DFT results

According to HISS, B substituting for the Si atom at a dangling-bond site (three C back bonds) near the interface between SiO2 and the polar faces of 4H-SiC (4H-SiC(0001) Si-face/SiO2, interface no. 1, 0.8 Å on the semiconductor side) (remark: one site in one model; not checked against measurements) has a passivation reaction energy (negative if exothermic) exchanging atoms with α-rhombohedral B and Si (Fermi level at mid-gap of 4H-SiC) of -0.28 eV. At the HSE06 level, substitutional B at a Si dangling-bond site back-bonded to three N atoms near the SiO2/Si3N4 interface (6.8 angstroms inside the Si3N4 (amorphous) from interface 1) (remark: one site in one model; not checked against measurements) shows a passivation reaction energy (negative if exothermic) exchanging atoms with α-rhombohedral B and Si (Fermi level at mid-gap of amorphous Si3N4) of -0.72 eV. At the r2SCAN level, a Si dangling bond (backed by two Si and one O) with B in place of the Si near the interface of Al2O3 on Si(001) (bottom interface Si(001)/Al2O3, no. 2, 0.6 Å on the Si side) (remark: one site in one model; not checked against measurements) shows a passivation reaction energy (negative if exothermic) exchanging atoms with α-rhombohedral B and Si (Fermi level at mid-gap of Si) of -0.08 eV. At the HSE06 level, a Si dangling bond (backed by three O) with B in place of the Si near the interface of SiO2 on Si(001) (3.1 Å into the amorphous SiO2 from interface 1) (remark: one site in one model; not checked against measurements) shows a passivation reaction energy (negative if exothermic) exchanging atoms with α-rhombohedral B and Si (Fermi level at mid-gap of Si) of -1.31 eV. According to r2SCAN, a Si dangling bond (backed by one Ge, one O and one Si) with B in place of the Si near the interface of HfO2/SiO2 on Si0.75Ge0.25(001) strained to Si (0.6 Å into the Si0.75Ge0.25 from interface 1, its upper (001) face against SiO2) (remark: one site in one model; not checked against measurements) has a passivation reaction energy (negative if exothermic) exchanging atoms with α-rhombohedral B and Si (Fermi level at mid-gap of Si0.75Ge0.25) of -0.32 eV. At the HISS level, a Si dangling bond (backed by two N and one O) with B in place of the Si near the interface of Si4O5N2 on Si(001) (4.1 angstroms inside the Si4O5N2 (amorphous) from interface 1) (remark: one site in one model; not checked against measurements) shows a passivation reaction energy (negative if exothermic) exchanging atoms with α-rhombohedral B and Si (Fermi level at mid-gap of Si) of -0.83 eV.